Calculated properties

## α-NF3 (space group Pnma), (021) surface
r2SCAN+rVV10 results
surface energy: 0.1 J m-2

## (1 1 0) cubic strontium titanium trioxide surface (space group Pm-3m)
DFT (r2SCAN) results
remark: may be polar
surface energy: 3.7 J m-2

## (1 1 -3) Ca3LaHfTaO9 surface (space group P2_1/c)
DFT (r2SCAN) results
surface energy: 1.3 J m-2

## (01-18) CdGe8S surface (space group R3m)
DFT (r2SCAN) results
remark: may be polar
surface energy: 1.0 J m-2